Within PBEsol, Co2PtNi6 [C2/m] is found to have a volume of 11.0 A^3/atom. Al3Pt4Y2Ge [P-4m2, #115] was studied in rMS-RPBEl, where its DOS within ~0.4 eV of EF equals 0.440 states/eV per atom. ZrHfGe [P-62m, #189] was studied in PBEsol, where its formation energy from the elements equals -0.69 eV/atom. An isolated sheet of SnZrHf2S8 [Pm, #6] (2-layer) was studied in HSE03, where its CBM depth below vacuum equals 5.57 eV. a (11-20)-oriented SnY2N surface [R-3m, #166] (thickness t = 3.5 Å) was studied in LDA, where its DOS within ~0.2 eV of EF equals 0.444 states/eV per atom. The neutral cesium self-interstitial (Cs_i) in CsB3H3 [Fm-3m, #225] (28 atoms per supercell) was studied in HSE06, where its calculated largest spacing between adjacent energy levels near the Fermi level equals 4.076 eV and its calculated E_LUMO − E_HOMO equals 0.000 eV. Within r2SCAN+SOC, the (001) surface of Ag2Al [C2/c] (9.2 Å film) (remark: doubtful: it includes the strain energy of another functional's geometry) is found to have an E_surf of 0.89 J/m². a (10-10)-oriented In3RhCa2 surface [P63/mmc, #194] (thickness t = 15.3 Å) was studied in PBEsol, where its E_surf equals 0.80 J/m². Within r2SCAN+D3(BJ), As substituting for Bi in Sr2HgPBi [P-1] (1 in 6) (remark: doubtful: it includes the strain energy of another functional's geometry) is found to have a ΔE_sub of -0.24 eV. a (100)-oriented NaK2I3 surface [Immm, #71] (thickness t = 7.2 Å) was studied in PBEsol+D3(BJ) (remark: doubtful: it includes the strain energy of another functional's geometry), where its E_surf equals 0.36 J/m². a (110)-oriented CrSc2F8 surface [C2/m, #12] (thickness t = 15.3 Å) was studied in N12, where its CBM depth below vacuum equals 5.08 eV. Within PBEsol, ScNaGe2O6 pyroxene is found to have a formation energy from the elements of -2.28 eV/atom. Within r2SCAN, sulfur on the boron site (S_B) in KB6 [Pm-3m, #221] (1 in every 24 substituted) is found to have a lattice parameter along the a axis of 4.249 Å, an average distance from the impurity site to the 5 nearest atoms of 1.952 Å and a relative variation of the volume per atom of 2.640 %. The (10-10) surface of Mg3Y3Zn2Al [P-62m] (19.7 Å film) was studied in HISS, where its DOS within ~0.2 eV of EF equals 0.550 states/eV per atom. A sheet of WReTe4 [P-1] (2 layers) was studied in OFR2, where its calculated energy gap equals 0.00 eV. Ag3Au8 [C2/m, #12] was studied in r2SCAN+SOC (remark: doubtful: it includes the strain energy of another functional's geometry), where its formation energy from the elements equals -0.05 eV/atom.